Simulation summary

## an N dangling bond (backed by two Si and one Ga) near the interface of Si3N4 on the polar faces of GaN, 1.1 Å into the amorphous Si3N4 from interface 1, the Ga face, (0001), of GaN against Si3N4
HISS results
remark: one site in one model; shallow levels aren't counted
equilibrium charge state with EF = E_VBM of GaN: 1 e
stable charge state for the Fermi level at the GaN conduction band minimum: -1 e

## a Ga dangling bond (backed by three N) with added Cl near the interface of SiO2 on the polar faces of GaN, 0.7 Å into the GaN from interface 1, the Ga face, (0001), of GaN against SiO2
HSE06 hybrid DFT results
remark: one site in one model; shallow levels aren't counted; a lower structure may be missing; the passivant also bonds to other atoms; the passivant doesn't stay bonded at the defect; the defect moves or rebonds away from this site
equilibrium charge state with EF = E_VBM of GaN: 2 e
stable charge state for the Fermi level at the GaN conduction band minimum: 0.00 e